crystal, case, theory, remark, ν_min of the three Ar modes (host fixed) [cm-1], "Ar vibrational frequency (host atoms fixed, middle of three modes) [cm-1]", argon vibrational wavenumber in the fixed host (highest of three modes) [cm-1]
an extra Ar atom in amorphous MoN, "in one cell, at the most stable site, with nearby atoms Mo 2.82, Mo 2.86, N 2.92, N 2.96, N 3.10, N 3.21, N 3.23, Mo 3.31, Mo 3.35, Mo 3.39, Mo 3.43 Å away", r²SCAN, "a most stable site has a host atom moved to another place, and a lower one may have been missed; a learned potential made the glass", 77, 144, 207